Computed values

We ran PBEsol ΔSCF on r²SCAN+rVV10 geometries on an O atom (in C7H5CoO2; bonded to C) of reacted CoCp(CO)2 (inserted into a surface Si-O bond) on amorphous SiO₂ after drying, with 1.4 free OH/nm² and exposed, strained Si centers (surface coverage 0.69 nm⁻²) (remark: its lab check passed, but had no case like this; one small patch, and a learned potential made the glass; the surface is metastable, as it has a lower form; other products may be lower) and found that its core-level O 1s binding energy (from the vacuum level of the adsorbate-free surface, calibrated to one measured line) is 537.28 eV and its core-level O 1s binding-energy shift (relative to the substrate's own line) is -0.90 eV. We ran r²SCAN ΔSCF on r²SCAN+rVV10 geometries on an O atom (bonded to Mo, and to Hf of the surface) of intact adsorbed MoO2Cl2 on pristine monoclinic HfO₂(1̄11) (surface coverage 0.76 nm⁻²) (remark: its lab check passed, but had no case like this) and found that its core-level O 1s binding energy (from the vacuum level of the adsorbate-free surface, calibrated to one measured line) is 536.05 eV, its core-level O 1s binding-energy shift (relative to the substrate's own line) is 0.56 eV, its initial-state part of the O 1s shift (relative to the substrate's own line) is 0.81 eV and its final-state (screening) part of the O 1s shift (relative to the substrate's own line) is -0.25 eV. When a surface O atom (bonded to 3 Al; 2.8 Å below the surface's top heavy atom; one of 14 alike) of chlorinated α-Al2O3(0001), with 5.1 terminal Cl and 5.1 bridging OH per nm² is calculated with HSE06 ΔSCF on r²SCAN+rVV10 geometries (remark: its lab check passed, but had no case like this), the core-level O 1s binding energy (from the vacuum level, calibrated to one measured line) is 537.72 eV and the core-level O 1s binding-energy shift (relative to the substrate's own line) is -0.36 eV.